First-principles data

HISS gives the (100) surface plane of tetragonal FeCoZn (I4mm, #107) (11.4 Å thick layer) a theoretical band gap of 0.00 eV. HISS+SOC gives the (11-20) surface plane of trigonal Ba2SnTe3 (P-3m1, #164) (9.5 Å thick layer) a theoretical band gap of 2.03 eV. r²SCAN gives RbScO2 (I-42d) a theoretical band gap of 4.21 eV. mBEEF gives the (001) surface plane of monoclinic NiV2O6 (C2/c, #15) (5.3 Å thick layer) a theoretical band gap of 1.88 eV. GGA-PBEsol predicts that orthorhombic Pt2SnBi (Pmmn, #59) has a theoretical band gap of 0.00 eV. rev-vdW-DF2 gives the (11-20) surface plane of rhombohedral NiAgAl3 (R3m, #160) (8.5 Å thick layer) a theoretical band gap of 0.00 eV. GGA-PBEsol gives FeCoNi4 (Pm) a theoretical band gap of 0.00 eV. HSE predicts that the (11-20) surface plane of hexagonal ordered Sc2In0.5Al0.5 (P-6m2, #187) (4.9 Å thick layer) has a theoretical band gap of 0.00 eV. HISS predicts that the (010) surface of Sc2HfNiCu2Al3 (Amm2) (17.9 Å film) has a theoretical band gap of 0.00 eV. N12 gives the (11-20) surface of BaPdNiZn (R3m) (8.6 Å film) a theoretical band gap of 0.00 eV. HISS+SOC predicts that the (010) surface of Cd5S2SeTe2 (Cm) (4.3 Å film) has a theoretical band gap of 3.13 eV. r²SCAN gives tetragonal VNi2Zn3 (P4/mmm, #123) a theoretical band gap of 0.00 eV.